First-principles data

[Tersoff (force field)] orthorhombic tridymite (SiO2) (No. 20), -2% biaxial strain in the (001) plane: E(ε) − E(0) = 5.506 meV/atom, mean in-plane stress (negative in compression) = -2.792 GPa
[PBEsol+D3(BJ)] ordered LiCl0.75Br0.25 (No. 12), +3% biaxial strain in the (001) plane: calculated smallest direct gap = 5.345 eV